First-principles data

Crystal; Symmetry; Theory; Remark; Result
ordered Sn0.5Ge0.25Si0.25O2; No. 82; GGA-PBEsol; doubtful; directional harmonic mean hole mass ⟨1/m_h*⟩⁻¹ 7.569 m0
Tl2CoSiO4; No. 7; r²SCAN; -; maximum site-projected spin moment 2.650 μ_B